Calculated properties

formula; observed; functional; crystallographic density D_x [g cm⁻³]; cohesive energy [eV per atom]; density of states at the Fermi energy [per eV per atom]
antifluorite Be2B; density = 1.89 g/cm³ (cubic); r²SCAN; 2.01; 4.54; 0.239